Computed values

Within DFT (LDA), Au2SnBi (No. 187) (remark: doubtful: it includes the strain energy of another functional's geometry) is found to have an energy relative to the Cm phase of 16.85 meV/atom.
MgZnO2 (P3m1) was studied in DFT-PBEsol, where its energy relative to the Cm phase equals -1.40 meV/atom.
Within WC, SrSnSe2 (No. 123) is found to have an energy relative to the Cm phase of 1.62 meV/atom.
CuZr (No. 166) was studied in WC (remark: doubtful: it includes the strain energy of another functional's geometry), where its energy relative to the Cm phase equals 334.0 meV/atom.